- tetragonal NbV5W4 [P4/mmm], (110) slab, 8.6 Å film: DFT (PBEsol) E_surf 3.00 J/m²
- tetragonal SrAu2ZnGa [I-4m2], (100) slab, 12.9 Å film: HSE06 hybrid DFT (remark: doubtful: it includes the strain energy of another functional's geometry) E_surf 0.85 J/m²
- Ni4AgAl5 [P4/mmm], (110) surface, 6.1 Å film: MACE-MPA-0 (machine-learned potential) E_surf 1.36 J/m²
- orthorhombic ordered NiGe0.25Si0.75 [Pmn21], (010) slab, 10.4 Å film: DFT (PBEsol) E_surf 2.43 J/m²